{"compound": "cubic perovskite CsCaCl3", "space_group": "Pm-3m", "method": "r²SCAN+rVV10", "ρ_calc [g cm⁻³]": 3.00, "formation energy with respect to competing phases [meV per atom]": -19, "cohesion energy [eV per atom]": 4.08, "experiment": "density = 2.9 g/cm³"}
{"compound": "La8P3I9", "space_group": "C2/m", "method": "r²SCAN+rVV10", "mean atomic volume [A^3/atom]": 36.2}